First-principles data

## Ba$_3$Sc$_2$Bi$_4$ (space group #12), +1.5% biaxial strain in the (100) plane, other dimensions held
GW (G0W0@PBE) results
computed band gap: 1.12 eV

## C$_2$H$_{12}$F$_6$N$_6$Ti (space group #12), +2.4% biaxial strain in the (001) plane
GW (G0W0@r2SCAN) results
computed band gap: 7.34 eV